Within r²SCAN, B20 PtAl(210) surface in P2<sub>1</sub>3, #198 is found to have a workfunction of 4.64 eV.
Within PBEsol, La<sub>16</sub>Ti<sub>15</sub>ReGe<sub>16</sub> in I-42m, #121 is found to have a V/N of 22.2 Å3/atom.
CaSnS<sub>2</sub> in P2<sub>1</sub>/m, #11 was studied in HSE06+D3, where its enthalpy of formation equals -1.46 eV per atom.
ordered CdSe<sub>0.2</sub>S<sub>0.8</sub> in I4/m, #87 was studied in HSE06, where its theoretical smallest direct gap equals 1.30 eV and its theoretical E<sub>g</sub> (with SOC) equals 0.97 eV.
Within HSE06, Ba<sub>8</sub>Ca<sub>2</sub>V<sub>6</sub>O<sub>25</sub> in P3, #143 is found to have a theoretical VBM–CBM gap of 3.87 eV.
Pd<sub>3</sub>Pt<sub>5</sub>Au<sub>4</sub> in P-1, #2 was studied in r²SCAN, where its ρ<sub>calc</sub> equals 18.12 g/cm³, its decomposition energy (negative if stable) equals 34 meV per atom, its cohesive energy E<sub>c</sub> equals 4.54 eV per atom and its DOS at the Fermi level equals 1.08 per eV per atom.
Li<sub>2</sub>PtGa(110) surface in F-43m, #216 was studied in r²SCAN, where its surface energy equals 1.00 J/m².
Within r²SCAN, TlAlS2 in C2/c is found to have a total magnetic moment per atom of 0.00 Bohr magnetons per atom.